When Pt7Zr (space group Fm-3m) (-1.5% strain applied along the [111] axis) is calculated with GGA-PBEsol, the calculated E_gap is 0.00 eV.
We ran optPBE-vdW on Na2PTe4Tl (space group I-42m) and found that its electron effective mass is 0.78 mₑ.
When I2S2Zr (space group P-1) (+1% biaxial strain parallel to (001)) is calculated with HSE06+D3, the calculated minimum direct energy gap is 2.221 eV, the strain energy is 1.221 meV atom⁻¹ and the average in-plane normal stress (+ tensile, − compressive) is 0.616 GPa.
When MgN4SiY2 (space group I-42m) is calculated with GGA-PBEsol, the bulk modulus B0 is 123 GPa.